Simulation summary

Ti segregated at the Σ3 (112)[1-10] symmetric tilt grain boundary in fcc Rh, one solute per 0.71 nm² of boundary area by PBEsol (remark: the same calculation in r2SCAN missed its lab check) => solute binding energy at the most stable site relative to a substitutional site in bulk Rh, negative if bound 0.04 eV